{"compound": "monoclinic O5 Se1 U1", "space_group": "P21/m", "system": "sheet, 1 layer", "method": "r²SCAN+D3(BJ)", "formation energy [eV per atom]": -2.14}
{"compound": "orthorhombic Pd6 Y1 Zn5", "space_group": "Cmmm", "method": "r2SCAN meta-GGA", "formation energy [eV per atom]": -0.63}
{"compound": "rhombohedral Ga1 In1 O4 Zn1", "space_group": "R3m", "method": "SevenNet-l3i5 (machine-learned potential)", "formation energy [eV per atom]": -1.64}
{"compound": "tetragonal Ga3 Ni1 Sr1", "space_group": "I4mm", "method": "r²SCAN+rVV10", "formation energy [eV per atom]": -0.47}
{"compound": "UPdSn", "space_group": "P63/mmc", "method": "r2SCAN meta-GGA", "formation energy [eV per atom]": -0.55}
{"compound": "orthorhombic B3 Si1", "space_group": "Imma", "method": "WC", "remark": "doubtful: it includes the strain energy of another functional's geometry", "formation energy [eV per atom]": -0.04}
{"compound": "rhombohedral C1 Mg1 Ti2", "space_group": "R-3m", "method": "PET-MAD-S 1.6 (machine-learned potential)", "formation energy [eV per atom]": -0.59}
{"compound": "orthorhombic Al1 Cu1 Ni1", "space_group": "Cmcm", "method": "WC", "remark": "doubtful: it includes the strain energy of another functional's geometry", "formation energy [eV per atom]": -0.42}